With DFT (LDA), we obtain for Sn₆Ge₈Si₃C₃ (Pm) a heat of formation of 0.46 eV per atom.

Calculations on Na₂CuInP₂ (P4̄m2) with DFT (LDA) (remark: doubtful: it includes the strain energy of another functional's geometry) yield a heat of formation of -0.26 eV per atom.

Calculations on MgCdAl₄S₈ (F4̄3m) with PET-OMAD-S (machine-learned potential) yield a heat of formation of -1.12 eV per atom.

Calculations on Bi₂Sb₄Se₂Te₇ (Cm) with PBE+D3(BJ) yield a heat of formation of -0.19 eV per atom.

With PET-OMat-S (machine-learned potential), we obtain for CaY₂Se₄ (P2/m) a heat of formation of -1.93 eV per atom.

With MACE-MPA-0 (machine-learned potential), we obtain for CuNbO₃ (R3̄c) a heat of formation of -1.95 eV per atom.

Calculations on HZO (HfZrO₄) (Pmmn) with DFT (PBE) (remark: doubtful: it includes the strain energy of another functional's geometry) yield a heat of formation of -3.40 eV per atom.

Calculations on Sn₃GeS₈ (I4̄2m) with PET-OMat-S+D3(BJ) (machine-learned potential) yield a heat of formation of -0.43 eV per atom.

Calculations on LiAg₃H₄F₈ (R3̄m) with vdW-DF2 yield a heat of formation of -1.74 eV per atom.

Calculations on Pt3Au2Ag (Amm2) with r2SCAN+D3(BJ) (remark: doubtful: it includes the strain energy of another functional's geometry) yield a heat of formation of 0.00 eV per atom.

With SevenNet-l3i5 (machine-learned potential), we obtain for NbWS₄ (Pm) (remark: doubtful: it includes the strain energy of another functional's geometry) a heat of formation of -0.89 eV per atom.

With DFT (PBEsol), we obtain for PbGeSi₄C₄Sn₂ (Cm) a heat of formation of 0.40 eV per atom.

Calculations on InSbSeTe₂ (R3m) with r2SCAN+D3(BJ) (remark: doubtful: it includes the strain energy of another functional's geometry) yield a heat of formation of -0.28 eV per atom.

With rVV10, we obtain for Sc₂Ge₂Se₅ (P3̄m1) a heat of formation of -1.01 eV per atom.

Calculations on a two-dimensional (2D) nanosheet of cupric bromide (CuBr₂) (C2/m) (layer count 1) with PET-OMAD-S (machine-learned potential) (remark: doubtful: it includes the strain energy of another functional's geometry) yield a heat of formation of -0.39 eV per atom.

Calculations on Ga₄AlSb₅ (R3m) with PET-MAD-S 1.6 (machine-learned potential) yield a heat of formation of -0.24 eV per atom.

With PET-OMAD-S (machine-learned potential), we obtain for ScNbSi₂ (Pmc2₁) a heat of formation of -0.81 eV per atom.

With MACE-MPA-0 (machine-learned potential), we obtain for SnGeSi₁₈ (Cm) a heat of formation of 0.03 eV per atom.

Calculations on Al₄PAs₃ (Amm2) with SevenNet-l3i5 (machine-learned potential) yield a heat of formation of -0.54 eV per atom.

Calculations on a two-dimensional (2D) nanosheet of Janus PtSSe (P3m1) (layer count 1) with rev-vdW-DF2 (remark: doubtful: it includes the strain energy of another functional's geometry) yield a heat of formation of -0.32 eV per atom.

Calculations on CoNi₄Si₁₀ (Immm) with DFT (PBEsol) yield a heat of formation of -0.48 eV per atom.

Calculations on ScGa₃O₆ (R3) with DFT (r2SCAN) (remark: doubtful: it includes the strain energy of another functional's geometry) yield a heat of formation of -2.50 eV per atom.

Calculations on Ti₅Nb (Cm) with MACE-MPA-0 (machine-learned potential) yield a heat of formation of 0.03 eV per atom.

With PBE+D3(BJ), we obtain for VOBr (Pmmn) a heat of formation of -1.70 eV per atom.

With DFT (PBEsol), we obtain for In₃P₂Sb (Imm2) (remark: doubtful: it includes the strain energy of another functional's geometry) a heat of formation of -0.13 eV per atom.

With DFT (PBEsol), we obtain for MnWCoNi (Fmmm) (remark: doubtful: it includes the strain energy of another functional's geometry) a heat of formation of 0.01 eV per atom.

Calculations on Fe₂SSe (P4mm) with DFT (LDA) (remark: doubtful: it includes the strain energy of another functional's geometry) yield a heat of formation of -0.54 eV per atom.

With PET-MAD-S 1.6 (machine-learned potential), we obtain for NbRu₂Al (P4/mmm) a heat of formation of -0.63 eV per atom.

Calculations on a two-dimensional (2D) nanosheet of Ti₂Te₂P (R3̄m) (layer count 1) with r2SCAN+D3(BJ) yield a heat of formation of -0.99 eV per atom.

With MACE-MPA-0+D3(BJ) (machine-learned potential), we obtain for WSSe (R3m) a heat of formation of -0.76 eV per atom.

Calculations on LaYSc₂O₆ (R3) with SevenNet-0 (machine-learned potential) yield a heat of formation of -3.43 eV per atom.

Calculations on LuAl3 (P63/mmc) with DFT (PBEsol) yield a heat of formation of -0.40 eV per atom.